First-principles data

crystal	symmetry	system	functional	result
TiRuRhZn	-	(110)-oriented film, t ≈ 9 Å, outermost Rh atoms replaced with Co	DFT-PBEsol	work function Φ 4.66 eV
Lu4SiCCl4	P2/m, no. 10	-	SevenNet-l3i5+D3(BJ) (machine-learned potential)	heat of formation -1.63 eV/atom
Sr2AlO3H	I4mm	Cd substituting for Al, 1 in 9	DFT (r2SCAN)	calculated largest eigenvalue gap in the neighborhood of the Fermi level 4.317 eV; calculated HOMO-LUMO energy gap ΔEHL 0.000 eV
Rh2AuIn	P4/mmm, no. 123	-	TASK	DOS within ~0.4 eV of EF 0.800 states/eV per atom